compound  symmetry  method  real permittivity ε′ at 633 nm  imaginary permittivity ε″ at 633 nm
Zn2Au3Y  P6_3/mmc, hexagonal  r²SCAN  -14  18
TiKS2  R3m, rhombohedral  r²SCAN  5.7  0.55
Y6SiS5  C2/m, monoclinic  r²SCAN  -0.15  1.8
La8GeTe4S3  R-3m, rhombohedral  r2SCAN+rVV10  2.1  4.0
Ga3MgBa  I-4m2, tetragonal  r²SCAN  1.6  25
IrScGe  P-62m, hexagonal  r²SCAN  3.4  16
Cr2VSi  P4_2/mmc, tetragonal  r²SCAN  0.47  40
Sn4Pt2Ba3  C2/m, monoclinic  r²SCAN  -0.87  9.5